Simulation summary

At the r²SCAN level, an O atom (bonded to 3 Ga at 1.87 to 1.93 Å) (the higher in coupling of 2 such) in gallium zinc oxide (amorphous, 2 Ga per 1 Zn) (defect-free, quenched sample 1) (remark: such values missed their lab check; a learned potential made the glass) shows a ¹⁷O quadrupole coupling constant (C_Q) of 5.63 MHz and an EFG asymmetry parameter η of 0.08. At the rev-vdW-DF2 level, the reaction Ru(Me-amd)2(CO)* → Ru(Me-amd)2* + CO* on Ru(10-11) (Me-amd: N,N'-dimethylacetamidinate) (remark: this method missed its lab check) shows a forward activation barrier from the adsorbed reactant of 0.25 eV. At the ωB97X-D3(BJ) level, the gas-phase ligand exchange SiF4 + AlH3 → SiHF3 + AlH2F shows a r(Si–H) for the bond formed in the first product of 1.46 Å, a Si–H Mayer bond order in the first product (new bond) of 0.97, a q_Hirshfeld(Si) in product 1 of 0.61 e, a length of the new aluminum–fluorine bond in the second reaction product of 1.66 Å, a Mayer bond order (MBO) of the newly formed Al–F bond in the second product of 1.08 and a Hirshfeld (stockholder) charge on the second product's Al atom of 0.61 e. According to harmonic transition-state theory on optB88-vdW//rev-vdW-DF2, the MoSi2(10-11) surface reaction CH2CHCHCH* → CHCHCHCH* + H* (hexagonal crystal structure, Si-terminated slab) (remark: the same calculation in rev-vdW-DF2 missed its lab check on barriers; the barrier may be far too high, as the path may not begin at the reactant's lowest pose) has a decadic logarithm of the forward rate coefficient in s⁻¹ at 200 °C of 4.0, a decadic logarithm of the forward rate coefficient in s⁻¹ at 300 °C of 5.5, a decadic logarithm of the forward rate coefficient in s⁻¹ at 400 °C of 6.6 and a log10 of the reverse reaction rate per site in s⁻¹ at unit coverages and 300 °C of 4.3. According to LAK on r²SCAN geometries, an O atom (bonded to 1 In and 3 Zn; to 3 Zn without the defect; 3.48 Å from the defect) at interstitial H (charge -1; as a hydroxyl; nearest metals Zn at 2.5 Å, Zn at 2.6 Å, Zn at 2.7 Å, Ga at 2.8 Å and Ga at 2.8 Å) in In-Ga-Zn oxide (amorphous, 1:3:6 metal atomic ratio) (remark: such values missed their lab check; a learned potential made the glass; metals trap two of the electrons, and in HSE06 such forms are almost never as stable as charge +1) has a ¹⁷O quadrupole coupling constant (C_Q) of 3.14 MHz. According to CCSD(T)//ωB97X-D3(BJ), the gas-phase ion-pair dissociation e⁻ + InH2(NH2) → InH(NH2)⁺ + H⁻ + e⁻ (remark: not checked against measurements; a structure keeps a stray imaginary mode) has a thermodynamic threshold energy at 0 K of 9.00 eV. At the PBEsol + Boltzmann transport with a constant relaxation time level, Cu3Au-type Pt3Sn (r2SCAN structure) (remark: the same calculation in r2SCAN missed its lab check on Hall coefficients for a constant mean free path; the lattice has imaginary phonons at 295 K in one or more functionals; the mean Hall coefficient's sign depends on the scattering that is assumed) shows a 295 K ordinary Hall coeff. (low field, − for electrons, + for holes) of -5.61 ×10⁻¹⁰ m³/C. At the one-shot HSE06 on r²SCAN+rVV10 orbitals and geometries level, a substrate-free Hf0.5Zr0.5O2 film with a thickness of 8 cation layers, cut parallel to the (011) plane of the polar Pca21 crystal (polar axis c, Hf and Zr in alternate planes, with 3 × (O replaced by 2 F) on each face per 37 Å² cell) (remark: not checked against measurements; includes the effect of the field from its faces' net charge; rough, as the bare film leaves this phase) shows an energy of the exchange reaction between the bare film and HF, evolving H2O, per O replaced by 2 F (negative if exothermic) of -1.522 eV. At the r²SCAN-D4//ωB97X-D3(BJ) level, the gas-phase dissociative ionization e⁻ + Cu(acac)(C2H4) → Cu(C2H4) + acac⁺ (rearranged) + 2 e⁻ (acac: acetylacetonato) (remark: not checked against measurements) shows a thermodynamic threshold energy at 0 K of 13.46 eV. According to PBEsol on r²SCAN geometries, Sc_Ga at the (10-10) IDB* inversion domain boundary in GaN (gallium nitride) in P63mc, no. 186 (charge 0) (remark: not checked against measurements) has an E_seg at the site nearest the fault plane, negative for binding of -0.123 eV. At the r²SCAN+rVV10//rev-vdW-DF2 level, NH2 overlayer on CoSi(100) with both Co and Si exposed (1.17 nm² cell) (remark: not checked against measurements; the surface itself rearranges; at best metastable in rev-vdW-DF2; a forced packing, past saturation; the slab's lower magnetic state isn't used) shows an E_form per adsorbate (mean, 16.2 nm⁻², reference states NH3(g), H2(g)) of 0.34 eV. According to PBEsol on HSE06 geometries, N on O's site next to a vacancy of O in wurtzite ZnO in P63mc (charge 0, spin 1/2, about Cs symmetry, nucleus: O with 4 Zn at 1.94 to 1.99 Å, 1.94 Å from the atom with the most spin, mean of 2 alike, the higher in isotropic coupling's size of 2 such) (remark: this charge is never the stable one) has a ¹⁷O isotropic hyperfine coupling constant of -16.2 MHz, an anisotropic part b of the ¹⁷O hyperfine interaction (A∥ = a_iso + 2b) of -3.65 MHz, a nuclear quadrupole coupling constant of ¹⁷O of -0.91 MHz and an atomic spin population (Voronoi partitioning) of 0.026 electrons. At the r²SCAN-D4//ωB97X-D3(BJ) level, the gas-phase dissociative ionization e⁻ + Ge(CH2Ph)Cl3 → Ge(CH2Ph)Cl2⁺ + Cl + 2 e⁻ (remark: not checked against measurements) shows a thermodynamic threshold energy at 0 K of 11.22 eV. According to r²SCAN, V(N)-O(N) in Si2N2O in Cmc21, no. 36 (charge -2) (remark: the vacancy's electrons may be shared out unevenly) has a QTAIM charge of a single O atom 3.1 Å away from the defect centre of -1.64 e, a QTAIM charge of a single N atom 3.5 Å away from the defect centre of -2.32 e, a QTAIM charge of a single Si atom 3.5 Å away from the defect centre of 1.89 e and a QTAIM charge of a single O atom 3.6 Å away from the defect centre of -1.64 e. At the r²SCAN+rVV10 level, a C atom (in C7H18NSi, which has no bond to the surface; bonded to 2 H, N and C; one of 2 alike) of reacted trimethyl(pyrrolidino)silane (turned into C7H18NSi (with H from the slab, with no bond to the surface)) on amorphous SiO2 bearing 4.1 OH groups per square nanometer (coverage 0.69 per nm²) (remark: one small patch, and a learned potential made the glass; the surface is metastable, as it has a lower form; other products may be lower) shows a carbon–hydrogen bond length of 1.09 Å, a carbon–nitrogen bond length of 1.50 Å, a bonded C–C distance of 1.52 Å and a vertical offset Δz from the highest non-H atom of the pre-adsorption surface of 0.7 Å. At the HSE06 + Boltzmann transport with a constant mean free path level, lacunar spinel GaTa4Se8 (r2SCAN structure) (remark: the same calculation in r2SCAN missed its lab check) shows a nH(295 K) from the magnitude of the mean Hall coefficient of 0.552 ×10²² cm⁻³ and a ratio of Hall mobility to mean free path (in nm) at 295 K of 2.40 cm²/(V s).